We ran transition-state theory on rev-vdW-DF2//r2SCAN+rVV10 on (cyclopentadienyl)tris(dimethylamido)hafnium adsorbed on a full inhibitor layer of C6H6 (bound by C6H6 → C6H5* + ½ H2; 2.7 per nm²), less one molecule per cell, on W (110), bare (A = 1.48 nm² per cell) (remark: not checked against measurements; with estimated vibrations) and found that its Arrhenius E_des for intact molecular desorption at 250 °C is 1.86 eV, its decadic logarithm of the molecular desorption rate constant in s⁻¹ at 150 °C is 1.9, its decadic logarithm of the molecular desorption rate constant in s⁻¹ at 250 °C is 6.1 and its decadic logarithm of the molecular desorption rate constant in s⁻¹ at 350 °C is 9.0.